{"compound": "O12ScY7(11-23)", "space_group": "R-3", "method": "DFT-r2SCAN", "surface energy γ [J/m²]": 1.4}
{"compound": "B6O13Zn4(110)", "space_group": "I-43m", "method": "DFT-PBEsol", "surface energy γ [J/m²]": 1.2}
{"compound": "I2Pd2Se", "space_group": "P4_12_12", "method": "DFT-r2SCAN", "enthalpy of formation [eV atom⁻¹]": -0.3}
{"compound": "PbS3Zr", "space_group": "Pnma", "system": "temperature: 600, bands: hse06, carriers: electrons, doping: 19", "method": "strained cells' levels (r2SCAN, without spin-orbit coupling)", "conduction-band deformation potential [eV]": 1.6}
{"compound": "SeV", "space_group": "P6_3/mmc", "method": "DFT-HSE06", "calculated band-gap energy [eV]": 2.7}
{"compound": "F4S", "space_group": "P2/c", "method": "r2SCAN+rVV10", "net magnetic moment μ [μB/atom]": 0.0}
{"compound": "AlB2-type TiB2", "space_group": "P6/mmm", "system": "spin-orbit: if heavy", "method": "DFT-r2SCAN", "electrical resistivity of a square nanowire 8 nm wide at 300 K (r2SCAN, with any SOC correction) [micro-ohm cm]": 30.1}
{"compound": "AsSn2(01-12)", "space_group": "P-3m1", "method": "r2SCAN+rVV10", "surface energy γ [J/m²]": 0.6}